1. cubic B12Sc: r2SCAN, with independent particles extinction coefficient k of the film at 365 nm 1.85, film RI at 365 nm 2.91
2. Cs6Cu2SeSi2Te7 (space group Pm, No. 6): DFT-r2SCAN V/N 41.9 Å3/atom
3. 4H-CSi: a model fitted to full electron-phonon transport (PBEsol, on bands fitted to HSE06's) highest direction-averaged electron power factor (PF), modelled by a fit to full matrix elements 83 μW/(cm K²)
4. CaN2O2Y3 (space group P3m1, No. 156): r2SCAN, for the best-conducting or the mean polarisation photon energy at which the imaginary part of the interband dielectric function reaches 1 (highest-conductivity polarization or polarization average) 1.47 eV, lowest plasmon energy for the most conductive or the average polarisation 0.89 eV